| Formula | Space group | System | Method | Result |
|---|---|---|---|---|
| ZnGa6GeP8 | P-42m | (110) surface | r2SCAN meta-GGA | γ_surf 0.91 J m⁻² |
| HfCaO3 | R-3, no. 148 | - | r2SCAN meta-GGA | ρ 6.56 g/cm^3; energy above the lowest-energy combination of other phases 31 meV atom⁻¹; cohesive energy per atom 7.02 eV per atom |
| trigonal Ti2C | R-3m, no. 166 | - | r2SCAN meta-GGA | volume per atom 13.2 Å3/atom |
| F-43m CuBr(110) on F-43m ZnS(110) | - | - | r2SCAN+rVV10 | ideal work of separation 0.853 J m⁻²; minimum atom–atom distance between film and substrate 2.17 Å; dipole potential step across the interface -0.151 eV |